Simulation summary

crystal	case	method	remark	IR intensity per cell summed over both in-plane directions [km/mol]
hydroxylated m-HfO<sub>2</sub>(-111) with 2.3 terminal and 2.3 bridging OH groups per nm²	band of the torsion of OH bonded to Hf (mixed with the Hf-O stretch of OH bonded to Hf; motion of the slab's own bonds; 2 modes per cell) at the reacting site before the step O-H* + MoF6 → O-MoF5* + HF, cell covering 1.3 square nanometres	DFT-PBEsol	not checked against measurements; other bonds also changed, which the equation doesn't show; less sure, as it couples to atoms that were held; rough, from few k-points	270